One H2 molecule in amorphous Si28B24N54C8H10 cell representing SiBCN with 8 at.% H (at one cell's lowest site, centred 3.01 Å from the nearest atom of the undisturbed glass, closest contact H to N 2.64 Å) was studied in PBE0-D3(BJ) on r2SCAN+rVV10 geometries (remark: not checked against measurements; the glass is a bond-switching model; for the intact gas, which may also react with the glass), where its solution energy (from the free gas, negative if bound) equals -0.21 eV.
Within DFT (r2SCAN), interstitial Ar in Cu [Fm-3m] (most stable site, Ar takes a site of Cu and pushes that atom out, Ar next to 13 Cu, host Cu displaced off the lattice sites, Ar taken from Ar gas) (remark: not checked against measurements; the small cell strains the interstitial, raising its energy) is found to have a solution energy (without zero-point energy) of 9.17 eV and a solution energy (with zero-point energy) of 9.21 eV.
Within rev-vdW-DF2 on r2SCAN+rVV10 geometries, one N2 molecule in vitreous Si2N2O (at one cell's lowest site, centred 2.62 Å from the nearest atom of the undisturbed glass, closest contact N to O 2.55 Å) (remark: not checked against measurements; a learned potential made the glass; for the intact gas, which may also react with the glass) is found to have a solution energy (from the free gas, negative if bound) of 0.28 eV.
Within r2SCAN+rVV10 on r2SCAN geometries, interstitially incorporated Na in amorphous La2Si2O7 (charge +1, Fermi level at mid-gap, mean over cells' lowest sites) (remark: not checked against measurements; a learned potential made the glass) is found to have a solution energy (against bulk Na) of -2.03 eV and a solution energy (against a free Na atom) of -3.17 eV.
Interstitial S in TiSi2 [Fddd] (most stable site, S takes a site of Si and pushes that atom out, S next to 5 Ti and 4 Si, host Si displaced off the lattice sites, S taken from H2S with release of H2) was studied in RPBE on rescaled r2SCAN geometries (remark: not checked against measurements), where its solution energy (without zero-point energy) equals 2.79 eV and its solution energy (with zero-point energy from r2SCAN) equals 2.71 eV.
Within optB86b-vdW on r2SCAN geometries, Ni in an interstitial position in CW2 [P-31m, No. 162] (remark: not checked against measurements) is found to have a solution energy (against bulk Ni) of 2.18 eV.
A Co substitutional in W [Im-3m, No. 229] was studied in DFT (r2SCAN) (remark: not checked against measurements), where its solution energy (against bulk Co) equals 0.95 eV.
interstitially incorporated Si in amorphous Ti38B25N37 (relaxed from the largest voids, mean over sites) was studied in DFT (r2SCAN) (remark: not checked against measurements; a learned potential made the glass), where its solution energy (against bulk Si) equals 0.92 eV.
Within rev-vdW-DF2 on r2SCAN+rVV10 geometries, one Ar atom in amorphous SiO2 of low density (at one cell's lowest site, centred 3.52 Å from the nearest atom of the undisturbed glass, closest contact Ar to O 3.52 Å) (remark: not checked against measurements; the glass is a bond-switching model) is found to have a solution energy (from the free gas, negative if bound) of -0.22 eV.
an extra Li atom in amorphous Zr2Al2O7 (charge +1, Fermi level at mid-gap, mean over cells' lowest sites) was studied in DFT (r2SCAN) (remark: not checked against measurements; a learned potential made the glass), where its solution energy (against bulk Li) equals -2.26 eV and its solution energy (against a free Li atom) equals -3.84 eV.
Within DFT (r2SCAN), interstitially incorporated Ru in amorphous LaAlO3 (charge -1, Fermi level at mid-gap, mean over cells' lowest sites) (remark: not checked against measurements; a learned potential made the glass) is found to have a solution energy (against bulk Ru) of 4.62 eV and a solution energy (against a free Ru atom) of -1.65 eV.
Within DFT (r2SCAN), C at a vacancy trap on the Sc sublattice of Al3Sc [Pm-3m, No. 221] (C next to 4 Al and 1 Sc, including the vacancy's formation, C taken from CH4 with release of H2, removed Sc referred to the pure element) (remark: not checked against measurements; a site further from the vacancy may bind it more) is found to have a solution energy (without zero-point energy) of 4.91 eV and a solution energy (with zero-point energy) of 4.35 eV.